formula & symmetry & system & method & remark & mean electron effective mass [m_e] & measured \\
\hline
ordered InTe0.25Se0.5S0.25 & #8 & - & revPBE & - & 0.59 & - \\
In3GaO6 & R3 & +1.12% shear strain between [0001] and [11-20] & GGA-PBE & - & 0.15 & - \\
In2AlP2Sb & #44 & - & r²SCAN & - & 0.10 & - \\
YInAl2O6 & #155 & - & GGA-PBE & - & 0.34 & - \\
ordered W0.25Mo0.75S2 & #44 & +1% biaxial strain in the (010) plane & vdW-DF-C09 & doubtful & 0.62 & - \\
silica (SiO2) & #140 & - & PBE+D3(BJ) & - & 0.47 & SiO2 (amorphous): electron mass 0.5 m_e (film, tunnelling effective mass, thermally grown thin oxide, Fowler-Nordheim tunnelling) \\
ZnTiCSe & #160 & - & GGA-PBE & - & 0.88 & - \\
ZnSn3O4 & P4mm & at 1 GPa & LDA & doubtful & 0.40 & - \\
KLaSn2O6 & #123 & - & PBE+D3(BJ) & - & 0.19 & - \\
barium ditelluride (BaTe2) & #140 & -1% biaxial strain in the (001) plane & GGA-PBEsol & doubtful: the gap is so narrow that the bands may be inverted & 0.34 & - \\
NaAg4Br5 & C2/m & +2.4% biaxial strain in the (001) plane & GGA-PBE & - & 0.22 & - \\
YSc2InN4 & Pmmm & +1% biaxial strain in the (100) plane & GGA-PBEsol & - & 0.27 & - \\
ordered SrZr0.5Ti0.5O3 & #25 & - & GGA-PBE & - & 0.81 & - \\
GaAlO3 & Cm & -2% biaxial strain in the (001) plane & mBJ & - & 0.40 & - \\
ordered Cd0.5Zn0.5SnO3 & #146 & +1.5% biaxial strain in the (10-10) plane, other dimensions held & LDA & - & 0.18 & - \\
ordered BiI0.5Br0.5 & #8 & +3% shear strain between [100] and [010] & PBE+D3(BJ) & - & 0.23 & - \\
SnPtS4 & #164 & +0.75% biaxial strain in the (0001) plane & PBE+D3(BJ) & - & 0.40 & - \\
ordered Mg0.4Zn0.6O & #160 & at 8 GPa & vdW-DF2 & - & 0.25 & - \\
Mg2Zn5O7 & R3m & - & GGA-PBEsol & - & 0.20 & - \\
ordered Ba0.5Sr0.5TiO3 & #99 & - & WC & - & 0.56 & - \\
ordered Ga0.8Al0.2N & #119 & +0.75% biaxial strain in the (100) plane & GGA-PBEsol & - & 0.18 & - \\
ScInGa2O6 & #146 & +1.5% biaxial strain in the (0001) plane, other dimensions held & GGA-PBE & - & 0.29 & - \\
SrCaTiO4 & #107 & -1% biaxial strain in the (001) plane & RPBE & doubtful & 0.60 & - \\
Sr2SnTiO6 & #123 & - & GGA-PBE & doubtful & 0.68 & - \\